monoclinic Tl7AgTi8W8O40F8 [Cm]
functional: r2SCANh
net moment: 0.0 μB per atom

epsilon-Ag3Sn
functional: r2SCAN meta-GGA
bulk modulus: 90 GPa

orthorhombic Ag3AsSe4 [Pmn21]
functional: HSE06 hybrid DFT
calculated least direct gap: 0.91 eV
calculated band gap with spin-orbit coupling: 0.88 eV

β-SiB3, Co_{Si}
functional: the study of a defect (r2SCAN, against HSE06's band edges)
defect's formation energy in mid-gap, under the growth that favours it: 2.79 eV

orthorhombic HfNb2Re [Immm], (013) facet
functional: r2SCAN meta-GGA
work function: 3.7 eV

monoclinic HfTe3 [P21/m], (102) facet
functional: vdW-DF-cx
remark: perhaps lowered by a distortion
surface energy: 0.4 J/m²

tetragonal Bi2NiO6 [P42/mnm]
functional: r2SCAN+U
hole mass in the heaviest direction: 11.53 mₑ
holes' distance to the next band at their edge: 0.07 eV
holes' least distance to the next band, among the states near their edge: 0.00 eV
distance from the holes' edge to the other spin's: 0.00 eV

tetragonal Ga4SnSb2Se [I-42m], (100) facet
functional: HSE06, as a correction to r2SCAN+rVV10
remark: about 0.4 eV more on a face of like energy
ionisation energy by HSE06: 4.43 eV
electron affinity by HSE06: 3.77 eV

orthorhombic Cu2SiTe2Se [Imm2], (010) facet
functional: r2SCAN+rVV10
surface energy: 0.4 J/m²

orthorhombic Pd5Cd3 [Cmmm], (221) facet
functional: r2SCAN meta-GGA
adsorption energy of H by r2SCAN: -0.60 eV
adsorption energy of S by r2SCAN: -1.371 eV
adsorption energy of H less that of S by r2SCAN: 0.77 eV

orthorhombic Ce2Ni2Zn [Immm]
functional: r2SCAN meta-GGA
calculated band gap: 0.0 eV

hexagonal NbSi2, As as a dilute alloying solute
functional: r2SCAN meta-GGA
heat of solution of As: 0.03 eV
heat of solution of As at saturation: 0.66 eV
change of volume by one atom of As: 2.1 Å³

Zr4TiSiSb2 [I4/mcm]
functional: r2SCAN+rVV10
net moment: 0.0 μB per atom

inverse spinel Zn2SnO4 [Imma], Fe_{i}
functional: r2SCAN meta-GGA
remark: with one Zn atom pushed out of its site, may include the filling of a band, with the framework broken
binding energy of one added Fe atom: -3.18 eV

Rh5Ge3 [Pbam], (110) surface
functional: r2SCAN meta-GGA
surface energy: 1.7 J/m²

orthorhombic Zr3ZnC [Cmcm]
functional: r2SCAN meta-GGA
volume: 18 Å³ per atom

monoclinic Tb2Pt6Al [C2/m]
functional: r2SCAN+rVV10
elongation of the equilibrium shape: 1.02
flatness of the equilibrium shape: 1.513
share of the equilibrium shape on its main form of face: 32 %
mean surface energy of the equilibrium shape: 1.77 J/m²
formation energy of a 5 nm particle: -0.900 eV per atom
sphericity of the equilibrium shape: 0.92

Ag16Hg8NiSi7O32 [P1]
functional: r2SCAN meta-GGA
bulk modulus: 67 GPa

orthorhombic Sn24O47 [Amm2], no spin
functional: r2SCAN meta-GGA
energy of formation: -1.8 eV per atom

hexagonal Y4InN3 [P63/mmc]
functional: r2SCAN+rVV10
volume: 18 Å³ per atom

monoclinic Cd31RuO16Te16 [C2]
functional: r2SCAN meta-GGA
energy of formation: -0.7 eV per atom

Pd5Cu2Al [Pbam]
functional: r2SCAN meta-GGA
density: 10.28 g/cm³
energy above competing phases: 8 meV/atom
cohesive energy: 4.39 eV/atom
states at Fermi level: 0.25 per eV per atom

Bi2Ge3O9 [P63/m]
functional: r2SCAN with spin-orbit coupling
share of Rashba's pattern in the conduction edge's spins in r2SCAN: 0.00 %
valley splitting of the valence edge in r2SCAN: 0.000 meV

monoclinic Cd2InSb5 [C2/m], (11-1) facet
functional: RPBE
remark: perhaps lowered by a distortion
surface energy: 0.1 J/m²

KPt5 [P6/mmm], (11-20) surface
functional: r2SCAN meta-GGA
surface energy: 1.3 J/m²

rhombohedral Zr3NbSe8 [R-3m]
functional: r2SCAN meta-GGA
density: 5.19 g/cm³
energy above competing phases: 46 meV/atom
cohesive energy: 5.03 eV/atom
states at Fermi level: 0.24 per eV per atom

Ba24Mn7TaO40 [I-4m2]
functional: r2SCAN+U
energy of formation: -2.7 eV per atom

Ho3Cu3Sb4 [I-43d]
functional: HSE06 hybrid DFT
remark: 4f levels left out
calculated least direct gap: 0.70 eV
calculated band gap with spin-orbit coupling: 0.52 eV

orthorhombic TmAu [Cmcm]
functional: r2SCAN meta-GGA
energy of formation: -1.0 eV per atom

Cu2ZnSiS4 [Pc]
functional: r2SCAN meta-GGA
density: 4.04 g/cm³
energy above competing phases: -17 meV/atom
cohesive energy: 3.89 eV/atom
measured: Cu2ZnSiS4 (orthorhombic, Pmn21): density = 3.964 g/cm³ (calculated from X-ray cell)

orthorhombic Hf3CSb [Cmcm]
functional: r2SCAN meta-GGA
shear modulus: 85 GPa
Young's modulus: 214 GPa

trigonal LiY3Zn2 [P-3m1], (01-13) facet
functional: r2SCAN meta-GGA
surface energy: 1.2 J/m²